Computed values

Task: estimate the DD-RSH-CAM result for KBe$_{2}$H$_{5}$ in C2.
Answer: calculated electronic band gap 7.91 eV

Q: What does hybrid DFT (HSE06) give for tetragonal barium carbodiimide?
A: The calculated electronic band gap is 3.81 eV.

Q: What does r2SCANh give for LiBeSb in P6$_{3}$mc?
A: The calculated electronic band gap is 1.48 eV.

Q: What does HSEsol give for Li$_{5}$Te$_{2}$I in P3m1?
A: The calculated electronic band gap is 3.19 eV.

Q: What does hybrid DFT (HSE06) give for TlScO$_{2}$ in R$\bar{3}$m?
A: The calculated electronic band gap is 1.46 eV.

Task: estimate the hybrid DFT (HSE06) result for PdPtBr$_{4}$ in P4$_{2}$/m.
Answer: calculated electronic band gap 1.97 eV

Q: What does hybrid DFT (HSE06) give for palladium dichloride (PdCl$_{2}$) in P2$_{1}$/c?
A: The calculated electronic band gap is 2.32 eV.

Task: estimate the hybrid DFT (HSE06) result for magnesium fluoroborate (Mg(BF$_{4}$)$_{2}$) in C2/m.
Answer: calculated electronic band gap 10.82 eV

Task: estimate the DFT (r2SCAN) result for Ra$_{2}$NiTeO$_{6}$ in Fm$\bar{3}$m.
Answer: calculated electronic band gap 1.79 eV

Q: What does r2SCAN+rVV10 give for sodium lanthanum disulfide (NaLaS$_{2}$) in R$\bar{3}$m?
A: The calculated electronic band gap is 2.90 eV.

Task: estimate the hybrid DFT (HSE06) result for hafnium tungstate (HfW$_{2}$O$_{8}$) in C2/m.
Answer: calculated electronic band gap 4.75 eV

Q: What does DFT (PBE) give for CuNb$_{2}$S$_{4}$ in Pmc2$_{1}$?
A: The calculated electronic band gap is 0.00 eV.